First-principles data

Q: What does r2SCAN on HSE06 geometries give for the vanadium interstitial in elemental silicon (charge +1, spin 2, about D2d symmetry, nucleus: V with 10 Si at 2.47 to 2.75 Å, part of the defect and with the most spin) (remark: transition-metal guests' couplings missed their lab check; the ground state is unsure; the orbital term is left out, and may be large)?
A: The ⁵¹V isotropic HFCC is -9.30 MHz and the A_dip(⁵¹V) (A_∥ = A_iso + 2A_dip) is -9.13 MHz.